First-principles data

cubic Sc2NiAg (#225) / DFT (PBEsol) / C44: 38.84 GPa / Poisson's ratio from the Hill-averaged bulk and shear moduli: 0.354 / longitudinal acoustic velocity (polycrystalline average): 4.951 km/s / vt (polycrystal): 2.350 km/s / Debye temperature from elastic constants: 304.3 K